HSE06 predicts that O2 group replacing one S atom in a suspended 1T-SnS2 monolayer (remark: such values missed their lab check) has a (2+/0) level relative to the valence band maximum of 0.57 eV, a (2+/0) level's depth below the conduction band minimum of 1.95 eV and a charge-state transition energy E(+2/0) on the absolute vacuum scale of -6.87 eV.

r2SCAN+rVV10 predicts that free-standing single layer of 1T-ZrS2 with one adsorbed oxygen atom (remark: the same atoms are lower as another defect; an unsure charge correction; such values missed their lab check) has a (2+/1+) level relative to the valence band maximum of -0.42 eV, a (2+/1+) level's depth below the conduction band minimum of 1.95 eV and a charge-state transition energy E(+2/+1) on the absolute vacuum scale of -7.22 eV.

HSE06 gives W-site Pt in free-standing 2H-WSe2 single layer (remark: such values missed their lab check) a (1+/0) level relative to the valence band maximum of 0.33 eV, a (1+/0) level's depth below the conduction band minimum of 1.75 eV, a charge-state transition energy E(+1/0) on the absolute vacuum scale of -5.14 eV, a (0/1−) level relative to the valence band maximum of 1.37 eV, a (0/1−) level's depth below the conduction band minimum of 0.71 eV and a charge-state transition energy E(0/-1) on the absolute vacuum scale of -4.11 eV.

HSE06 gives V_Mo–V_Se divacancy in free-standing monolayer 2H-MoSe2 (remark: a charge is only barely stable; such values missed their lab check) a (1−/2−) level relative to the valence band maximum of 1.95 eV, a (1−/2−) level's depth below the conduction band minimum of 0.03 eV and a charge-state transition energy E(-1/-2) on the absolute vacuum scale of -3.78 eV.

HSE06 on r2SCAN geometries predicts that an extra Zn atom in organosilicate glass (SiCOH) with one methyl group to each Si (mean over cells' lowest sites) (remark: not checked against measurements; the glass is a bond-switching model) has a (2+/0) level relative to the valence band maximum of 2.42 eV.

HSE06 + a hydrogenic model with r2SCAN's band mass predicts that H on O's site in anatase TiO2 (I41/amd) (remark: the host's gap is unsure; this method missed its lab check) has a (1+/0) level relative to the valence band maximum of 3.68 eV and a (1+/0) level's depth below the conduction band minimum of 0.00 eV. Measurements on TiO2 (phase not stated) find a defect level below the conduction band of 20 meV (for H, shallow donor).

HSE06 predicts that the nitrogen–vacancy complex (NO–VO) in baddeleyite-type HfO2 (in its lowest form at each charge) (remark: its two charges lie on unlike sites or axes; not checked against measurements) has a (0/1−) level relative to the valence band maximum of 4.42 eV, a dε(0/-1)/dP, referenced to the VBM of 7 meV/GPa and a pressure derivative of the (0/-1) level depth below the conduction-band minimum of -6 meV/GPa.

dielectric-dependent range-separated hybrid r2SCAN gives Nb substitution at W paired with a neighbouring H adatom, free-standing 2D 2H-WS2 (remark: the same atoms are lower as another defect; such values missed their lab check) a (0/1−) level relative to the valence band maximum of 2.60 eV, a (0/1−) level's depth below the conduction band minimum of 0.33 eV and a charge-state transition energy E(0/-1) on the absolute vacuum scale of -3.83 eV.

HSE06 + a hydrogenic model with r2SCAN's band mass gives interstitial boron (B(i)) in rutile GeO2 (P42/mnm, no. 136) (remark: a lower state may be missing; the host's gap may be too narrow; this method missed its lab check) a (1+/0) level relative to the valence band maximum of 3.78 eV and a (1+/0) level's depth below the conduction band minimum of 0.02 eV.

r2SCAN with HSE06 band edges predicts that iron incorporated on the silicon sublattice (FeSi) in α-quartz SiO2 (P3221, no. 154) (remark: less sure for a partly filled d or f shell; the host's gap may be too narrow; this method missed its lab check) has a (1+/0) level relative to the valence band maximum of 1.18 eV, a (1+/0) level's depth below the conduction band minimum of 6.61 eV, a (0/1−) level relative to the valence band maximum of 2.91 eV and a (0/1−) level's depth below the conduction band minimum of 4.88 eV.

r²SCAN predicts that Os on C's site in C (Fd-3m) (net spin 1 μB at charge +1 and 0 μB at charge 0) (remark: one charge would lose its carrier to a band; this method missed its lab check) has a (1+/0) level relative to the valence band maximum of -0.02 eV and a (1+/0) level's depth below the conduction band minimum of 4.38 eV.

G₀W₀@r2SCAN + r2SCAN relaxation energies gives interstitial arsenic (As(i)) in B1 N1 (F-43m, no. 216) (remark: a lower state may be missing; not converged with the cell's size; the host's gap may be too narrow; the guest may have taken a host atom's site; a doubtful quasiparticle; not checked against measurements) a (0/1−) level relative to the valence band maximum of 3.56 eV.

r2SCAN with HSE06 band edges gives silicon incorporated on the zirconium sublattice (SiZr) in O2 Zr1 (Pca21, no. 29) (remark: a charge may not be stable; the host's gap may be too narrow; the carriers probably lie mostly on the host's atoms) a (0/1−) level relative to the valence band maximum of 4.79 eV and a (0/1−) level's depth below the conduction band minimum of 0.71 eV.

r2SCAN with HSE06 band edges gives lanthanum incorporated on the tantalum sublattice (LaTa) in N5 Ta3 (Cmcm, no. 63) (on the 8f site with 6 N neighbours at a mean 2.09 Å) (remark: less sure for a partly filled d or f shell) a (4+/0) level relative to the valence band maximum of 0.68 eV, a (4+/0) level's depth below the conduction band minimum of 1.59 eV, a (0/2−) level relative to the valence band maximum of 1.33 eV and a (0/2−) level's depth below the conduction band minimum of 0.94 eV.

DD-RSH-CAM predicts that As on N's site in wurtzite GaN (P63mc) has a (1+/0) level relative to the valence band maximum of 0.99 eV and a (1+/0) level's depth below the conduction band minimum of 2.65 eV. When GaN (P63mc) is measured, the defect level above the valence band is 0.6 eV (for As, donor-like state, approximate value).

HSE06 gives lithium interstitial embedded in the layer of an unsupported 2H-MoTe2 monolayer (remark: the same atoms are lower as another defect; such values missed their lab check) a (0/1−) level relative to the valence band maximum of 1.27 eV, a (0/1−) level's depth below the conduction band minimum of 0.30 eV and a charge-state transition energy E(0/-1) on the absolute vacuum scale of -3.94 eV.